ordered Ta0.5Nb2.5C2 (C2/m, no. 12), V_C× center by DFT-r2SCAN -> net moment change per monovacancy (ΔM_vac) 0.00 μ_B